Simulation summary

| compound | space group | case | method | remark | result |
|---|---|---|---|---|---|
| Y2Ag5Al5 | Pmmm, no. 47 | - | r²SCAN | - | G-modulus 58 GPa; E-modulus 146 GPa |
| Pd3Se4 | R-3m, no. 166 | - | r²SCAN | - | G-modulus 7 GPa; E-modulus 19 GPa |
| ZrTi15S32 | R-3m, no. 166 | - | r2SCANh | - | mass per unit volume 3.18 g cm⁻³; E_compound − E_competing phases 23 meV/atom |
| YSc2Te | Cmcm | - | GGA-PBEsol | - | ΔH_f -0.7 eV/atom |
| KPd3Hg2 | P6/mmm | - | r²SCAN | - | incompressibility 79 GPa |
| In7Ga(AsF6)8 | R-3, no. 148 | - | r²SCAN | - | ΔH_f -2.2 eV/atom |
| KInO2 | R-3m, no. 166 | gap: HSE06, wavelength: 589, thickness: 500 | r2SCAN with independent particles and HSE06's gap, at 589 nm | - | refractive index n at 589 nm (below the direct band gap) 1.90; birefringence at 589 nm (if below the direct band gap) 0.081 |
| HfZrO | P21/c, no. 14 | - | r²SCAN | - | mass per unit volume 10.19 g cm⁻³; E_compound − E_competing phases 18 meV/atom; cohesive energy of the solid 6.93 eV/atom; electronic density of states at the Fermi level N(E_F) 0.28 per eV per atom |
| InSnSe | R-3m | (0001) surface | r2SCAN+rVV10 | - | specific surface energy 0.1 J/m^2 |
| CsK2Sb | Fm-3m | - | G0W0 from r2SCAN (with r2SCAN's spin-orbit coupling added) | - | calculated G0W0+SOC direct band gap 2.07 eV; calculated offset of the smallest direct gap above the band gap in G0W0 with SOC 0.00 eV |
| ScHf2N3 | P63/mmc, no. 194 | V_{N}^{0}, N-rich limit | r²SCAN | - | formation energy E_f 4.4 eV |
| Rb2PtC2 | P-3m1, no. 164 | - | r2SCAN+rVV10 | - | incompressibility 43 GPa |
| Cu4ZrS4 | I-42m, no. 121 | - | HSE | - | calculated E_g (direct) 2.92 eV; calculated E_g (with SOC) 2.77 eV |
| Ca16N8TeF7 | P-1 | - | HSE | - | mass per unit volume 3.09 g cm⁻³; E_compound − E_competing phases 101 meV/atom |
| tetragonal lanthanum vanadate(100) surface | - | - | r²SCAN | on (100), next to La and O | E_a(H2* dissociation, r2SCAN) 1.76 eV; E_a(H2(g) dissociative adsorption, r2SCAN) 1.655 eV; adsorption energy ΔE_ads of H2 dissociated into neighboring fragments, calculated with r2SCAN 1.39 eV; r2SCAN TS energy for H2 dissociation relative to the gas-phase molecule and clean surface 1.66 eV |
| Hg3CdSe4 | Pmn21 | interstitial Ag | a hydrogen-like model (on r2SCAN's band mass) | a hydrogen-like estimate | donor ionization energy 0.00 eV; depth of the defect's deepest level from the nearer band edge 0.00 eV |